Formula & System & Method & Remark & min. d(H–Ir), adsorbate H to surface Ir [angstrom] \\
\hline
SiH3(NEt2) adsorbed on Ir(111), with a quarter layer of O in fcc hollows (2×2) & coverage 0.98 per nm², intact & rev-vdW-DF2 & at best metastable, as a reacted form is lower in r2SCAN+rVV10 & 1.86 \\